First-principles data

## CsHf4Ta2N9 (space group P-1)
r²SCAN results
formation enthalpy: -1.55 eV per atom